DFT results

Compound; Case; Functional; Remark; Result
clean InN(0001)-(2×2) surface with In adatoms; reaction GaCl(g) → GaCl* (adsorption of a growth species), slab model with a 1.30 nm² lateral cell; rev-vdW-DF2//r²SCAN+rVV10; "not checked against measurements; a bond of the slab itself opens; includes a rearrangement of the surface; its electronic state is in doubt"; energy of adsorption (negative when energetically favourable) -1.67 eV
AlCl3 adsorbed on bare NiAl(110); coverage 1.08 per nm², intact; rev-vdW-DF2; the same calculation in r2SCAN+rVV10 missed its lab check; adsorption energy E_ads, with ½ E(Al₂Cl₆) as the adsorbate reference -1.05 eV